First-principles data

Calculations on an In atom (bonded to 5 O; 2.79 Å from the defect) at an O vacancy holding one H (charge +1; as H on metal; the missing O was bonded to 2 In, 1 Ga and 1 Zn; nearest metals In at 2.1 Å, Zn at 2.2 Å, Ga at 2.2 Å, In at 2.8 Å and Ga at 3.3 Å) in melt-quenched amorphous InGaZnO4 (quench rate 3 K/ps) with LAK on r²SCAN geometries (remark: such values missed their lab check, which had only other elements; a learned potential made the glass; includes a lasting rearrangement of the glass) yield a ¹¹⁵In quadrupole coupling C_Q (eQV_zz/h) of -307 MHz.